interstitial H near the interface of SiO2 on relaxed Si0.25Ge0.75(001), 1.5 Å into the amorphous SiO2 from interface 2, bonded to 1 O at charge +1, bonded to 1 Si at charge -1 | TASK (remark: one site in one model; the H stays a proton, with its electrons on the stack's own atoms; its depth differs with its charge; the same calculation in HSE06 missed its lab check) | U_eff (q = 0) -0.26 eV
MoHCl$_{4}$ + H$_{2}$ → MoH$_{2}$Cl$_{3}$ + HCl (gas-phase protonolysis) | r²SCAN-D4//ωB97X-D3(BJ) (remark: the same calculation in ωB97M-V missed its lab check on transition metals' reaction enthalpies) | ΔH of reaction at 298 K 58.2 kJ/mol
rupture of the Si–N linkage upon HF$_{2}$⁻ attack on SiF$_{3}$–N(SiH$_{3}$)$_{2}$ (a molecular model of silicon nitride) in aqueous media, extra explicit waters: 2, etchant: 1 M, mechanism: associative | ωB97M-V/C-PCM//B3LYP-D4 (remark: this method missed its lab check) | relative Gibbs energy of intermediate 3 (adduct, 25 °C, separated reactants = 0) -66.5 kJ/mol | G(TS4) − G(separated reactants) for Si-N cleavage at 25 °C -53.4 kJ/mol | product-complex free energy at 25 °C, referenced to the free reactants -74.2 kJ/mol
amorphous In-Zn mixed oxide with a molar In-to-Zn ratio of 2:1, In atom (bonded to 6 O; 3.80 Å from the defect) at interstitial H (charge -1; as H on metal; nearest metals Zn at 1.6 Å, Zn at 2.2 Å, Zn at 2.7 Å, In at 2.8 Å and Zn at 3.0 Å) | r2SCAN meta-GGA (remark: not checked against measurements; a learned potential made the glass; usually not the lowest form at this charge; includes a lasting rearrangement of the glass; without the cell's charged background, about 0.2 eV higher per unit of positive charge; with the core hole its sign may differ) | In 1s binding energy shift in the initial-state approximation, relative to the In mean in the pristine film -0.06 eV | initial-state In 1s core-level shift (CLS) from the same atom's binding energy in the pristine structure 0.02 eV
aqueous H$_{2}$O$_{2}$/F⁻ oxidation of the edge SiHF-Si bond on an H-terminated Si10 cage representing Si(100), multi-step oxidation pathway, 3 extra explicit waters, 1 mol L⁻¹ pre-associated etchant | B3LYP-D4/C-PCM (remark: this method missed its lab check; B3LYP-D4 and ωB97M-V disagree, so the saddle may be misplaced) | free energy rise between the two structures that determine the ωB97M-V barrier (25 °C) 39.5 kJ/mol
ordered Hf$_{0.5}$Zr$_{0.5}$O$_{2}$ (space group Pc), pair made of the hydrogen interstitial and tantalum substituting for hafnium, ordered alloy, lowest-energy configuration for each charge state | HSE06 hybrid DFT (remark: not checked against measurements) | minimum principal component of the elastic dipole tensor for q = 0 (positive = expansive) -4.2 eV | second-largest principal component of the elastic dipole tensor for charge state 0 (positive if the defect expands the lattice) -1.0 eV | highest principal component of the elastic dipole tensor, P$_{max}$ (charge state 0, positive for expansion of the host) 0.2 eV
Ge(100)-(2×1) with the dangling bond of every dimer atom saturated by one H, Hf atom (bonded to 4 Cl and H) of intact adsorbed HfCl4, 0.78 nm⁻² coverage | r²SCAN on r²SCAN+rVV10 geometries (remark: less sure, as electrons probably drifted into a level that the hole pulls down) | Bader charge of Hf with the core hole (hole charge included) 2.27 e | core-hole-induced increase in the adsorbate's Bader electron count (overestimates CT) 0.26
bare α-Al2O3(0001), C atom (bonded to 3 H and C; C-C 1.52 Å; one of 8 alike) of intact adsorbed Ta(NtBu)(NEt2)3, coverage 0.73 per nm² | HSE06 ΔSCF on r²SCAN+rVV10 geometries (remark: not checked against measurements; partly dissociated, with a bond stretched by over 18%) | core-level C 1s binding-energy shift (relative to C bonded to 3 H and C in gaseous Ta(NtBu)(NEt2)3, a mean over 8 such atoms) -0.18 eV
rutile MgF$_{2}$ (space group P4$_{2}$/mnm), strontium substituting for magnesium | r²SCAN with HSE06 band edges | only thermodynamically stable charge state 0.00 e
a shorted capacitor of polar (Pca21) Hf0.5Zr0.5O2 (111) between Ir(111) electrodes, 10 cation planes thick, ordered alloy, fcc Ir strained to fit the film, abrupt single-domain model, polarization counted from cubic fluorite | HSE06 band edges on the r²SCAN+rVV10 line-up (remark: this method missed its lab check) | φ$_{Bn}$ at the interface where P points from the electrode into the film 2.58 eV | electron injection barrier at the electrode to which the polarization points 2.73 eV | hole injection barrier at the electrode from which the polarization points away 3.16 eV | hole barrier height for polarization directed toward the interface 3.01 eV
3C-GaP, gallium on the phosphorus site, charge 0, spin 1, about C3v symmetry, nucleus: P with 4 Ga at 2.33 to 2.36 Å, 4.0 Å from the atom with the most spin, mean of 3 alike | HSE06 hybrid DFT (remark: the ground state is unsure) | spin density integrated over the atom's Voronoi cell 0.021 electrons | s contribution to the site's PAW-sphere spin magnetisation 0.001 electrons | site-projected net spin of p character (PAW sphere) 0.011 electrons | atomic d spin population ρ$_{d}$ (PAW sphere) 0.001 electrons
free-standing 2H-WS$_{2}$ monolayer with an Nb interstitial inside the layer | r²SCAN+rVV10 | stable charge state at midgap Fermi level 0.00 e
monoclinic ZrO$_{2}$, pair made of scandium substituting for zirconium and nitrogen substituting for oxygen, charge +1, spin 1/2, on the O site with 3 Zr at a mean 2.09 Å, about C1 symmetry, nucleus: Zr with 7 O at 2.08 to 2.28 Å, 3.14 Å from the atom with the most spin | r²SCAN on HSE06 geometries (remark: the isotropic part is numerically unsure by about 3 MHz; the isotropic part lacks core polarization; in a test radical the isotropic part was over 25% off the all-electron value) | ⁹¹Zr isotropic hyperfine coupling constant -12.9 MHz
ordered Mg$_{0.25}$Zn$_{0.75}$Se (space group P$\bar{4}$3m), molybdenum substituting for magnesium, chemically ordered alloy | r²SCAN with HSE06 band edges | zero-phonon energy for electron capture at a centre of charge +2 1.45 eV | reorganisation energy λ for electron capture by a centre of charge +2 0.41 eV | mean phonon energy of the q → q − 1 electron-capture transition with q = +2 21 meV | lower bound on the Huang–Rhys factor S for electron capture in charge state +2 19.0 | classical activation energy for non-radiative electron capture by a centre of charge +2 0.66 eV | emission FWHM at 300 K for electron capture in charge state +2 0.35 eV
(101) face of alpha-cristobalite SiO$_{2}$ carrying 4.9 hydroxyls per square nanometre as single silanols, C atom (in C12H31GaN3; bonded to 2 H, N and C; C-N 1.47 Å, C-C 1.52 Å; one of 4 alike) of reacted Ga(NEt2)3 (turned into C12H31GaN3 (with H from the slab, on O)), 0.61 nm⁻² coverage | r²SCAN ΔSCF on r²SCAN+rVV10 geometries (remark: its lab check passed, but had no case like this; other products may be lower) | binding energy E$_{b}$ of the carbon 1s level with respect to the vacuum level of the surface without adsorbates (calibrated to one measured line) 291.06 eV
(Ga, V):ZrO$_{2}$, antipolar orthorhombic Pbca, Ga/(all cations) = 9.38%, V/(all cations) = 9.38%, cell and ions relaxed to zero stress, single Zr$_{26}$Ga$_{3}$V$_{3}$O$_{64}$ SQS cell | HSE06 on r²SCAN+rVV10 geometries (remark: not checked against measurements; the polar phase is strongly distorted) | E − E_Pca2_1 64.5 meV per formula unit